Simulation summary

| Compound | Symmetry | measured | Functional | Formation energy per atom [eV per atom] |
|---|---|---|---|---|
| CuTi2N3 | R-3m | - | r2SCAN meta-GGA | -1.25 |
| CdCuO₂ | I4₁/amd, #141 | - | r²SCAN+U | -1.00 |
| RuTi₂LaNa₂O₉ | P3̄c1, #165 | - | r²SCAN+U | -2.71 |
| VMg₂O₄ | Imma, #74 | - | r2SCAN meta-GGA | -2.87 |
| Sr2SnC3 | Pmm2 | - | r²SCAN+rVV10 | -0.13 |
| InYBa₃Sb₄ | Pnma, #62 | - | r2SCAN meta-GGA | -1.11 |
| AlSbO₃S | Cmcm, #63 | - | r²SCAN+rVV10 | -1.80 |
| GaSb | R-3m | GaSb (F-43m): formation enthalpy = -41.8 kJ/mol (298 K) | r²SCAN+rVV10 | 0.15 |
| Tl₄Pd₄K₃ | I4̄3m, #217 | - | r2SCAN meta-GGA | -0.25 |
| Zr2WN4 | Cm | - | r2SCAN meta-GGA | -1.30 |
| CuAgKF₆ | C2/c, #15 | - | r²SCAN+rVV10 | -1.93 |
| Tl₄O₄C | P2₁, #4 | - | r2SCAN meta-GGA | -0.99 |
| HfCaO | Pmmn, #59 | - | r2SCAN meta-GGA | -2.11 |
| CrMn₆O₇ | C2/m, #12 | - | r²SCAN+U | -1.92 |
| Ti₂Cu₃TlS₅ | P6̄m2, #187 | - | r2SCAN meta-GGA | -0.83 |
| Mg₃Sb₂As₄ | C2/c, #15 | - | r²SCAN+rVV10 | -0.32 |